{"formula": "perovskite CaTiO3 supercell of 8 formula units with 1 Ca removed and 2 H added interstitially", "case": "lowest in energy of the arrangements tried, cell shape and volume relaxed, space group P1", "xc": "PBEsol", "remark": "not checked against measurements", "calculated energy gap [eV]": 2.48}
{"formula": "polar orthorhombic (Pca21) ZrO2 with Ca on 3.12% of the cation sites and compensating vacancies on 1.56% of the O sites", "case": "clamped to the polar phase's (001) plane at +2% biaxial strain, in its own lowest orientation, one quasi-random Zr31CaO63 cell", "xc": "HSE06 on r2SCAN+rVV10 geometries", "remark": "not checked against measurements", "calculated energy gap (counting any defect levels) [eV]": 5.05}
{"formula": "zinc blende AlN with O on 6.25% of the anion sites and compensating vacancies on 2.08% of the cation sites", "case": "fully relaxed Al47N45O3 supercell", "xc": "HSE06 on r2SCAN+rVV10 geometries", "remark": "this method missed its lab check", "calculated energy gap (counting any defect levels) [eV]": 3.47}
{"formula": "In-doped monoclinic HfO2 (P21/c) with In on 6.25% of cation sites and charge-compensating vacancies on 1.56% of O sites", "case": "epitaxially strained to the (001) plane of the polar phase at 0% biaxial strain, in its own lowest-energy orientation, single Hf30In2O63 SQS", "xc": "r2SCAN", "remark": "not checked against measurements", "calculated energy gap (counting any defect levels) [eV]": 3.90}
{"formula": "polar orthorhombic (Pca21) ZrO2 with Al on 6.25% of the cation sites and compensating vacancies on 1.56% of the O sites", "case": "(111) film at 0% biaxial strain, one quasi-random Zr30Al2O63 cell", "xc": "HSE06 on r2SCAN+rVV10 geometries", "remark": "not checked against measurements", "calculated energy gap (counting any defect levels) [eV]": 5.16}
{"formula": "Pca21-phase Hf0.5Zr0.5O2 doped with 6.25% Ga and 6.25% Sc (cation-site basis) and containing 3.12% compensating O vacancies (O-site basis)", "case": "fully relaxed, single Hf14Zr14Ga2Sc2O62 SQS", "xc": "HSE06 on r2SCAN+rVV10 geometries", "remark": "not checked against measurements; a more distorted form of the stress-free polar phase is lower", "calculated energy gap (counting any defect levels) [eV]": 5.31}
{"formula": "ZrO2 with the antipolar Pbca structure", "case": "-1% biaxial strain relative to the polar phase's (111) plane, lowest-energy orientation for this phase", "xc": "r2SCAN", "remark": "not checked against measurements", "calculated energy gap [eV]": 4.37}
{"formula": "perovskite SrHfO3 with 1 Mg for Hf and 2 Ta for Hf in 8 formula units", "case": "lowest arrangement found, stress-free, space group P-1", "xc": "HSE06 on r2SCAN+rVV10 geometries", "remark": "not checked against measurements", "calculated energy gap [eV]": 5.06}
{"formula": "AbbA BccB stacking configuration of a parallel InSe bilayer", "case": "site order: bottom to top, uppercase = anion", "xc": "HSE06 on r2SCAN+rVV10 geometries", "remark": "not checked against measurements", "calculated energy gap [eV]": 1.87}
{"formula": "Ni-substituted Pbca HfO2 (antipolar orthorhombic), Ni/(all cations) = 9.38%, compensating O vacancy site fraction = 4.69%", "case": "fully relaxed, single Hf29Ni3O61 SQS", "xc": "LDA", "remark": "not checked against measurements; an electronic state is unsure", "calculated energy gap (counting any defect levels) [eV]": 0.76}
{"formula": "wurtzite AlN with O on 6.25% of the anion sites and compensating vacancies on 2.08% of the cation sites", "case": "(0001) film at +3% biaxial strain, Al47N45O3 cell", "xc": "HSE06 on r2SCAN+rVV10 geometries", "remark": "this method missed its lab check", "calculated energy gap (counting any defect levels) [eV]": 4.31}
{"formula": "(31-40)-plane 180° domain wall of wz-ZnO", "case": "IDB*, kink density 1 per 3.5 cells, wall displacement via kink migration, εxx = εyy = +3% with z along the polar axis", "xc": "r2SCAN+rVV10", "remark": "not checked against measurements; small changes of the gap are unreliable", "calculated energy gap (of a single domain, on the supercell's k-mesh) [eV]": 1.24, "calculated energy gap (with the walls, on the supercell's k-mesh) [eV]": 1.23, "valence band maximum referenced to the monodomain VBM [eV]": 0.02, "ΔEc relative to a single domain [eV]": 0.01}